Computed values

| compound | case | method | minimum Ce–O_carboxyl bond distance [Å] | longest Ce–O coordination bond length to a carboxyl donor atom [Å] | Ce–OH_alcohol distance to the ligand [Å] | min. Ce–water bond length [Å] | length of the longest cerium–water bond [Å] |
|---|---|---|---|---|---|---|---|
| [Ce(C4H4O5)(H2O)6]⁺ in aqueous solution | tricapped trigonal prismatic, doublet, ligand bound by 1 alcohol OH and 2 carboxyl O, protonated at coordinated alcohol O; ligand, in any protonation state: L-malate | B3LYP-D4/C-PCM with no outer waters | 2.446 | 2.473 | 2.593 | 2.616 | 2.653 |